Simulation summary

IrSi in Pnma, No. 62, S bound to the Ir vacancy / RPBE on rescaled r2SCAN geometries (remark: not checked against measurements) / log10 of the vacancies per host atom needed to trap half of the S (100 °C): -30.7 / log10 of the vacancies per host atom needed to trap half of the S (400 °C): -17.4 / log10 of the vacancies per host atom needed to trap half of the S (800 °C): -11.2